Simulation summary

- reaction MoH2Cp2* + O* → MoH2(cyclo[CCHCHCHCH])(Cp)* + OH* on Mo(111): rev-vdW-DF2 (remark: this method missed its lab check) energy barrier measured from the isolated adsorbed reactants 0.75 eV
- *CHC(O)O + *O → *CC(O)O + *OH on Ru(101̄5): r2SCAN+rVV10//rev-vdW-DF2 (remark: the same calculation in rev-vdW-DF2 missed its lab check) energy barrier measured from the isolated adsorbed reactants 1.83 eV